{"formula": "La3In2", "case": "(010) film, about 7 Å thick", "xc": "HSE06", "calculated band gap [eV]": 0.0}
{"formula": "CsRb2Ag3As2", "sg": "R-3m", "xc": "PBEsol", "bulk elastic modulus [GPa]": 24}
{"formula": "InGa3Al3Sb7", "sg": "Imm2", "case": "neutral Al-on-Ga antisite defect (site 3 of 3), 28-site supercell", "xc": "HLE17", "calculated width of the largest electronic gap close to EF [eV]": 0.512, "calculated ε(lowest unoccupied) − ε(highest occupied) [eV]": 0.512}
{"formula": "PtAgF4", "sg": "Fmmm", "case": "Rh atom occupying a Pt lattice site, site fraction 1/4", "xc": "PBEsol", "lattice parameter along the a axis [Å]": 7.858, "lattice parameter b [Å]": 8.082, "lattice parameter c [Å]": 10.57, "⟨d⟩ from the doped site to its 4 NNs [Å]": 1.920, "atomic volume change ΔΩ/Ω0 [%]": -0.537}
{"formula": "Cd7ZnS8", "sg": "Amm2", "case": "In substituting for Cd (site 2 of 5), 1 in 14", "xc": "LDA", "remark": "doubtful: it includes the strain energy of another functional's geometry", "energy of substitution [eV]": 0.6}
{"formula": "V15Rh", "sg": "Pm-3m", "case": "W substituting for V (site 4 of 4), 1 in 30", "xc": "r2SCAN+SOC", "remark": "doubtful: it includes the strain energy of another functional's geometry", "energy of substitution [eV]": 0.0}
{"formula": "Fe3N2", "sg": "Pnma", "case": "(001) surface, 16.5 Å film", "xc": "PBEsol", "specific surface energy [J/m²]": 2.1}
{"formula": "ordered Ge0.4Si0.6", "sg": "C2/c", "case": "(001) face, hydrogen-terminated film, 9.3 Å thick", "xc": "HSE06", "IP [eV]": 5.2}
{"formula": "Y2CuNi3Ge4", "sg": "P-4m2", "case": "Pb atom occupying a Ge lattice site (site 2 of 3), site fraction 1/12", "xc": "r2SCAN+SOC", "energy of substitution [eV]": 1.7}
{"formula": "LiLa2ReO6", "sg": "P21/c", "case": "neutral Re vacancy, 40-atom cell, from the pure elements", "xc": "MACE-MPA-0 (machine-learned potential)", "E_f [eV]": 1.3}
{"formula": "InGa4As2Sb3", "sg": "Cm", "case": "P atom occupying a Sb lattice site (next to 4 Ga), site fraction 1/9", "xc": "r2SCAN+D4", "energy of substitution [eV]": -0.3}
{"formula": "SrAgAl2Si", "sg": "Imm2", "xc": "r2SCAN+SOC", "N(E) within ~0.2 eV of EF [states/eV per atom]": 0.216}
{"formula": "TiNb2Mo3", "sg": "Cmm2", "case": "neutral Mo vacancy (next to 8 Mo), 24-site supercell, all Δμ = 0 relative to the elemental phases", "xc": "r2SCAN", "E_f [eV]": 3.7}
{"formula": "Ti5Ge3", "sg": "P63/mcm", "case": "Ni atom occupying a Ge lattice site, site fraction 1/12", "xc": "r2SCAN+rVV10", "N(E) within ~0.4 eV of EF [states/eV per atom]": 0.718}
{"formula": "TaB2", "sg": "P-3m1", "case": "Re atom occupying a Ta lattice site, site fraction 1/18", "xc": "r2SCAN", "N(E) within ~0.4 eV of EF [states/eV per atom]": 0.328}
{"formula": "InSnSb", "sg": "P3m1", "case": "Pb atom occupying an In lattice site, site fraction 1/9", "xc": "PBEsol", "remark": "doubtful", "energy of substitution [eV]": 0.2}
{"formula": "Ni4CuAl5", "sg": "P4/mmm", "case": "(101) face, t_film = 8.5 Å", "xc": "BEEF-vdW", "remark": "doubtful: it includes the strain energy of another functional's geometry", "specific surface energy [J/m²]": 2.2}
{"formula": "ScHfRhZn", "sg": "P4mm", "xc": "PBEsol+DMFT", "largest screened d-shell local moment in the paramagnetic phase [μ_B]": 0.059, "max. instantaneous d moment [μ_B]": 1.217, "m*/m_band": 1.033}
{"formula": "K2Li2TiSe4", "sg": "C222", "xc": "HSE06", "V/N [A^3/atom]": 27}
{"formula": "La2Pt4Al3Sn", "sg": "P-4m2", "xc": "HSE06", "N(E) within ~0.4 eV of EF [states/eV per atom]": 0.461}
{"formula": "BaPt2Al2", "sg": "P4/nmm", "case": "(100) face, t_film = 8.9 Å", "xc": "HSE06", "remark": "doubtful: it includes the strain energy of another functional's geometry", "specific surface energy [J/m²]": 0.8}
{"formula": "YPt2In", "sg": "P21/m", "case": "(010) face, t_film = 4.4 Å", "xc": "r2SCAN", "remark": "doubtful", "N(E) within ~0.2 eV of EF [states/eV per atom]": 0.409}
{"formula": "Pb2CdSe2Te", "sg": "Immm", "case": "neutral Se-on-Cd antisite defect, 30-site supercell, all Δμ = 0 relative to the elemental phases", "xc": "PBEsol", "E_f [eV]": 1.6}
{"formula": "La2PtN2", "sg": "I4/mmm", "case": "C substituting for N, 1 in 10", "xc": "SOGGA", "energy of substitution [eV]": 3.0}